Computed values

Li₄CoSiO₆ (No. 5) by hybrid DFT (HSE06) -> size of the largest magnetic moment inside any cobalt atomic sphere 0.96 μ_B
Nb2Mn3Ni (P63/mmc) by DFT (r2SCAN) (remark: metallic, and in good metals electrons carry most of the heat) -> Pugh ratio (K/G) 1.43, longitudinal wave speed cL 5.70 km/s, vt 3.43 km/s, mean sound speed 3.79 km/s, characteristic Debye temperature Θ 466 K, theoretical minimum κL 1.2 W/mK
YCu₂AlSi (No. 107) by DFT (r2SCAN) -> average Y Bader charge 1.68 e, average Cu Bader charge -0.91 e, average Al Bader charge 1.17 e, average Si Bader charge -1.03 e
Ba7Nb(BO3)6 (R-3) by DFT (r2SCAN) -> separation of the two highest valence bands in the VBM spin channel 2.61 eV, energy separation between the spin-up and spin-down valence-band maxima 2.62 eV